Simulation summary

| Compound | Symmetry | System | Method | Remark | Result |
|---|---|---|---|---|---|
| m-HfO₂ | - | interstitial Ti, charge +3, spin 1/2, about C1 symmetry, nucleus: Hf with 7 O at 2.00 to 2.29 Å, 3.17 Å from the atom with the most spin | DFT-HSE06 | - | net spin on the atom (in its Voronoi cell) 0.005 electrons; net d spin on the atom (in its PAW sphere) 0.004 electrons |
| o-Hf₀.₅Zr₀.₅O₂(100)/a-SiO₂ heterostructure | - | interstitial H (charge +1; 4.0 Å into the orthorhombic Hf0.5Zr0.5O2 from the interface; nearest its centre are H at 0.0 Å, O at 1.0 Å and O at 2.0 Å) in a stack | PBEsol on HSE06 geometries | atoms' shifts narrowly missed their lab check; one small model of the interface; the alloy is an ordered stand-in | initial-state O 1s binding-energy shift caused by the defect (one atom 1.0 Å from the defect's centre) 1.28 eV; initial-state O 1s binding-energy shift caused by the defect (one atom 2.0 Å from the defect's centre) 0.27 eV; initial-state O 1s binding-energy shift caused by the defect (one atom 2.2 Å from the defect's centre) 0.17 eV; initial-state O 1s binding-energy shift caused by the defect (one atom 2.4 Å from the defect's centre) 0.17 eV; initial-state Zr 3d binding-energy shift caused by the defect (one atom 2.5 Å from the defect's centre) 0.21 eV; initial-state Hf 4f binding-energy shift caused by the defect (one atom 2.5 Å from the defect's centre) 0.05 eV |
| amorphous HfF4 | - | reaction Hf(py)2* + 4 F* → Hf vacancy + HfF4(py)2(g) (py = pyridine) at a top Hf atom (originally bonded to 6 F), 1.39 nm² cell | RPBE//r²SCAN+rVV10 | not checked against measurements; a state may be metastable; one site of one small amorphous model | desorption energy of the etch product 0.08 eV |
| the gas-phase dissociation AsMe2(iPr) → AsMe(iPr) + CH3 | - | - | PBE0-D3(BJ)//ωB97X-D3(BJ) | not checked against measurements | bond dissociation energy at 0 K 2.72 eV |
| rutile TiO2 with 2 Sc for Ti and 1 O vacancy in 8 formula units | - | lowest arrangement found, (110) film at -2% biaxial strain, space group Imm2, the ideal rutile cell's axes a ≤ b | r²SCAN+rVV10 | not checked against measurements; for one orientation of the dopants | lattice constant a 4.646 Å; lattice constant b 4.646 Å; lattice constant c 2.995 Å; volume per formula unit 32.16 Å³; largest deviation of a cell angle from 90° 5.8 degrees |
| indium gallium oxide (amorphous, 1 In per 2 Ga) | - | O atom (neighbours Ga at 1.82 Å (which has 3 O), In at 2.13 Å (6 O), In at 2.13 Å (5 O); 2.86 Å from the defect) at an O vacancy (charge +1; the missing O was bonded to 2 In and 1 Ga; nearest metals Ga at 1.7 Å, In at 2.0 Å, In at 2.3 Å, Ga at 3.4 Å and Ga at 3.4 Å) | LAK on r²SCAN geometries | not checked against measurements; a learned potential made the glass; this form is never the stable one in HSE06 | isotropic ¹⁷O hyperfine coupling -57.9 MHz; principal ¹⁷O hyperfine value (smallest in size) -46.4 MHz; principal ¹⁷O hyperfine value (middle in size) -46.8 MHz; principal ¹⁷O hyperfine value (largest in size) -80.5 MHz |
| gaseous CH2BrI | - | name: bromoiodomethane | r²SCAN-D4//ωB97X-D3(BJ) | not checked against measurements | adiabatic ionization energy (the cation is rearranged) 9.32 eV; adiabatic electron affinity (the anion is in loosely held pieces) 1.33 eV; anion vertical detachment energy (the anion is in loosely held pieces) 3.12 eV |
| crystalline silicon (Fd-3m) with 7.7×10²⁰ cm⁻³ of tellurium impurities occupying 1.56% of the lattice sites | - | periodically doped with neutral impurities, r2SCAN cell parameters from before doping, excluding SOC | DFT-r2SCAN | the same calculation in HSE06 missed its lab check; the band is ill-defined at some k-points; the mass is rough, as the band is strongly mixed | optical effective mass of the electrons 0.383 m_e; unscreened plasma energy 2.36 eV |
| amorphous SiO2 with 4.1 OH per nm² | - | bis(ethylcyclopentadienyl)ruthenium adsorbed on a full inhibitor layer of HCOOH (bound by HCOOH + OH* → CHO2* + H2O; 4.1 per nm²), less one molecule per cell,, 1.45 nm² cell | optB88-vdW//r²SCAN+rVV10 | not checked against measurements; one patch of a glass that a learned potential made; the slab has a lower form | molecular adsorption energy (negative if bound) -1.03 eV |
| amorphous In-Ga oxide (In:Ga = 2:1) | - | O atom (bonded to 3 In and 1 Ga; 2.72 Å from the defect) at an O vacancy holding two H (charge 0; as two H on metals; the missing O was bonded to 4 In; nearest metals In at 2.1 Å, In at 2.2 Å, In at 2.6 Å, In at 2.6 Å and In at 3.5 Å) | HSE06 on r²SCAN geometries | such values missed their lab check; a learned potential made the glass | quadrupole coupling C_Q of ¹⁷O -2.10 MHz |
| α-Al₂O₃ | R-3c, rhombohedral | Mn incorporated on the Al sublattice, -1 charge state with 5 unpaired e⁻ | r²SCAN + T-matrix | not checked against measurements; the defect's scattering is probably a little low; a weak resonance can come from the cell's size; leaves out scattering by the defect's spin or reorientation | resonant phonon-scattering frequency 5.1 THz |
| bare Mo(110) | - | reaction MoO2Cl2 → MoO2Cl* + Cl* at a full inhibitor layer of benzotriazole (bound by benzotriazole → C6H5N3*; 2.0 per nm²), less one molecule per cell,, 1.54 nm² cell, gas at 10 Pa | transition-state theory on optB88-vdW//r²SCAN+rVV10 | not checked against measurements; an upper limit; with estimated vibrations | log10 of the net rate per site in s⁻¹, ignoring competing reactions (250 °C) 4.2; log10 of the net rate per site in s⁻¹, ignoring competing reactions (400 °C) 4.2; log10 of the net rate per site in s⁻¹, ignoring competing reactions (550 °C) 4.1 |
| 2H-MoS2 | P63/mmc | F on S's site | r²SCAN+rVV10 with HSE06 band edges | this method missed its lab check | transition level above valence band (+1/0) 0.74 eV; transition level below conduction band (+1/0) 0.74 eV |
| amorphous InGaZnO₄ | - | O atom (bonded to 2 In and 2 Zn; 2.70 Å from the defect) at an O vacancy (charge 0; the missing O was bonded to 3 In and 1 Zn; nearest metals In at 1.7 Å, Zn at 1.7 Å, In at 2.3 Å, In at 2.6 Å and Ga at 3.6 Å) | DFT-r2SCAN | not checked against measurements; a learned potential made the glass; with the core hole its sign may differ | initial-state O 1s binding-energy shift (relative to its element's mean in the defect-free film) 0.59 eV; initial-state O 1s binding-energy shift (relative to the same atom without the defect) 0.30 eV |
| β-Si₃N₄(0001) surface with OH and NH densities of 6.0 and 6.0 nm⁻², respectively | - | reaction Mo(MeCp)(CO)2(NO) → Mo(MeCp)(CO)(NO)* + CO (Mo(MeCp)(CO)2(NO) = dicarbonyl(methylcyclopentadienyl)(nitrosyl)molybdenum), surface cell area 1.50 nm², p = 10 Pa | transition-state theory on ωB97M-V//r²SCAN+rVV10 | r2SCAN+rVV10 missed its lab check on sticking probabilities; a lower path may exist; the slab has a lower form; with estimated vibrations | log10 of the rate constant of the reaction from the adsorbed state in s⁻¹ (250 °C) 0.0 |
| amorphous multicomponent oxide with In, Ga and Zn cations in a mole ratio of 10:1:1 | - | In atom (bonded to 6 O; 2.57 Å from the defect) at interstitial H (charge -1; as a hydroxyl; nearest metals In at 2.6 Å, Ga at 2.7 Å, In at 2.7 Å, In at 3.1 Å and Zn at 3.2 Å) | DFT-r2SCAN | such values missed their lab check, which had only other elements; a learned potential made the glass; metals trap two of the electrons, and in HSE06 such forms are almost never as stable as charge +1; includes a lasting rearrangement of the glass; the sign means little, as η is near 1 | quadrupole coupling C_Q of ¹¹⁵In 149 MHz; field-gradient asymmetry η 0.95 |